Calculated properties

1. monoclinic TiGe₃O₈ (#3): PBE (remark: doubtful: it includes the strain energy of another functional's geometry) energy of mixing from GeO2 and TiO2 in the Pbcn structure 6.997 meV/atom
2. GaAl2 (C2/m): LDA density of states within about 0.2 eV of the Fermi level 0.388 states/eV per atom
3. WHfMo2Se8 (Pmm2): LDA density of states within about 0.4 eV of the Fermi level 0.336 states/eV per atom
4. bcc Fe(111) surface (#229), 4.9 Å thin film: PBE net moment 2.55 μB/atom
5. trigonal ordered CdSe₀.₅Te₀.₅(112̄0) surface (#156), 4.5 Å thin film: HSE06@PBE electron affinity 3.38 eV
6. monoclinic Pt₂Pd₂GeSi₃ (#6): LAK density of states within about 0.4 eV of the Fermi level 0.236 states/eV per atom
7. antifluorite Rb₂Se (#225): PBE static permittivity 6.5
8. trigonal MnCdTe₂(101̄0) surface (#164), 11.0 Å thin film: PBE (remark: not the ground state) work function 4.83 eV
9. rhombohedral AlGaAsSb (#160): PBE (remark: doubtful) mean electron mass 0.11 m_e
10. CrOCl, free-standing 2D crystal: PBE theoretical band gap 0.73 eV
11. HfZr3 (Imm2): PET-OMAD-S (machine-learned potential) bulk modulus 91 GPa
12. C15 Co₂Ti (#227): PBEsol density of states within about 0.4 eV of the Fermi level 1.405 states/eV per atom